{"compound": "cadmium indium oxide Cd₂In₂O₅", "space_group": "R3m, #160", "system": "neutral In vacancy (V_{In}) (5-fold site), 36-atom cell", "method": "r²SCAN+D4", "total magnetic moment per cell [Bohr magnetons]": 3, "largest local spin magnetic moment μ_spin [Bohr magnetons]": 0.447}
{"compound": "Sr2InSbO6", "space_group": "C2/m", "system": "neutral Sr vacancy, 30-atom cell", "method": "optPBE-vdW", "total magnetic moment per cell [Bohr magnetons]": 1.991, "largest local spin magnetic moment μ_spin [Bohr magnetons]": 0.248}